Computed values

PbBi<sub>2</sub>CdO<sub>6</sub> [R3] by DFT (r2SCAN) -> heat of formation -1.18 eV per atom
IrB [P-6m2] by DFT (r2SCAN) -> nearest-neighbour Ir–B distance 2.21 angstrom